## L12 Cu3Ag (Pm-3m), (100) surface
DFT-r2SCAN results
γ<sub>surf</sub>: 1.42 J/m2

## Ta<sub>11</sub>V<sub>4</sub>(3 0 1) surface (P4<sub>2</sub>/mnm)
DFT-r2SCAN results
γ<sub>surf</sub>: 2.88 J/m2

## CsCl-type ScCo(2 1 1) surface
DFT-r2SCAN results
γ<sub>surf</sub>: 2.12 J/m2

## Cu2HgSnTe2Se2(11-1) (No. 5)
r2SCAN+rVV10 results
γ<sub>surf</sub>: 0.48 J/m2

## Ag2BeSiSe4 (I-4), (121) surface
DFT-r2SCAN results
γ<sub>surf</sub>: 0.41 J/m2

## double perovskite Ca<sub>2</sub>CrWO<sub>6</sub>(0 0 1) surface
DFT-r2SCAN results
γ<sub>surf</sub>: 1.35 J/m2

## LaPt<sub>2</sub>Si<sub>2</sub>(1 1 2) surface (P4/nmm)
DFT-r2SCAN results
γ<sub>surf</sub>: 1.26 J/m2

## Ti<sub>5</sub>Al<sub>2</sub>CN<sub>2</sub>(01-18) surface (R3m)
DFT-r2SCAN results
γ<sub>surf</sub>: 2.16 J/m2

## UMoC2 (Pnma), (012) surface
DFT-r2SCAN results
γ<sub>surf</sub>: 2.49 J/m2

## La<sub>3</sub>Si<sub>2</sub>O(1 0 0) surface (P-1)
r2SCAN+rVV10 results
γ<sub>surf</sub>: 0.90 J/m2

## KCuZrSe<sub>3</sub>(0 1 0) surface (Cmcm)
DFT-r2SCAN results
remark: may be polar
γ<sub>surf</sub>: 0.67 J/m2

## hexagonal perovskite Ba3CeRu2O9(10-12)
DFT-r2SCAN results
remark: may be polar
γ<sub>surf</sub>: 1.15 J/m2